Computed values

Task: estimate the DFT (PBEsol) result for the V_Cr^0 defect in CrNb3S6 (No. 182) (40-atom cell).
Answer: DOS near EF (about ±0.4 eV) 0.332 states/eV per atom, degree of spin polarisation around EF 21.29 %, total magnetization of the cell 7.365 μ_B and max. atomic spin moment ms 2.438 μ_B

Task: estimate the DFT (PBEsol) result for ThNiIn(10-10) (No. 189) (6.3 Å film).
Answer: electron work function 3.10 eV

Task: estimate the PET-OMat-S (machine-learned potential) result for Sn3Si5Ge4 (No. 157).
Answer: bulk modulus B 58 GPa

Q: What does DFT (PBEsol) give for PbSnTe2(110) (No. 123) (6.4 Å film)?
A: The electron affinity χ is 3.43 eV.

Q: What does DFT (PBEsol) give for the Sn_Sb defect (site 4 of 4) in a sheet of Sb4SSeTe4 (1 in 8)?
A: The length of lattice vector a is 4.133 Å, the b-axis lattice constant is 7.158 Å, the thickness between the outermost atoms is 7.266 Å, the avg. dopant–NN distance (6 neighbors) is 3.041 Å and the areal strain based on area per atom is 0.038 %.

Q: What does DFT (PBEsol) give for an ultrathin sheet of Sn3PbSe4?
A: The ⟨dNN⟩ is 2.718 Å, the thickness between the outermost atoms is 2.783 Å, the length of lattice vector a is 8.515 Å, the b-axis lattice constant is 8.565 Å, the avg. distance from Sn to its 5 NNs is 2.956 Å and the avg. distance from Pb to its 5 NNs is 2.974 Å.

Q: What does DFT (PBE) give for a neutral Cu interstitial in Ge3Si7 (R3m) (30-atom cell, Si-rich)?
A: The formation energy E_f is 1.46 eV.

Task: estimate the DFT (PBEsol) result for the Sn_Al defect in PtCuAl4 (No. 97) (1 in 16).
Answer: length of lattice vector a 6.131 Å, c 4.984 Å, avg. dopant–NN distance (15 neighbors) 3.046 Å and change in average atomic volume 1.920 %